formula & symmetry & case & method & result \\
\hline
ordered ZnSnSb0.5P1.5 & C2, No. 5 & - & r2SCAN & electronic part of the relative permittivity at the r²SCAN level 12.45 \\
BaAu2SiSe4 & C2221, No. 20 & - & HSE06 & computed minimum direct band gap 1.91 eV; computed band-gap energy (incl. SOC) 1.54 eV \\
ordered Cd0.2Zn0.8Te & P3m1, No. 156 & - & the study of doping limits (r2SCAN+rVV10, against HSE06's band edges) & EC − EF at the n-type doping limit 0.45 eV \\
PrRhBr & P-3m1, No. 164 & - & r2SCAN+rVV10 & shear modulus 16 GPa; Young's modulus (Y) 42 GPa \\
Co5Si3 & P63/mcm, No. 193 & - & r2SCAN & maximum local magnetic moment 1.06 μ_B; magnetic polarization J 0.63 T; modulus of the electron spin polarization P(EF) 53 %; min(E_non-FM) − EFM 31 meV per magnetic atom \\
La32ON31 & Pm-3m & no spin & r2SCAN & enthalpy of formation -1.59 eV atom⁻¹ \\
Zr2Ni2GaSb & I-42d, No. 122 & temperature: 300, doping: 20 & a constant relaxation time in r2SCAN with spin-orbit coupling & CRTA Seebeck coefficient α at an n-type carrier density of 10²⁰ cm⁻³ and 300 K -191 μV/K; S (p-type, 10²⁰ cm⁻³, 300 K, constant τ) 299 μV/K \\
Mo2BC(131) & Cmcm, No. 63 & - & PBEsol & surface energy σ 2.66 J/m² \\
Ca24Ru5WO36 & P-1 & - & r2SCAN & mean atomic volume 12.8 Å³/atom \\
ZrNiSi & Pnma, No. 62 & - & r2SCAN+rVV10 & enthalpy of formation -0.95 eV atom⁻¹ \\
AgAlSnTe4 & I-4 & - & HSE06 & computed Eg 1.21 eV \\
GeSi2Se6 & C2/c & - & G0W0 with spin-orbit coupling & computed Eg 2.49 eV \\